Formula & Space group & Method & Volume [Å³ per atom] \\
\hline
NaVMoCl6 & R3 & r²SCAN+U & 23 \\
Mg2IrAu & Fm-3m & r²SCAN & 16 \\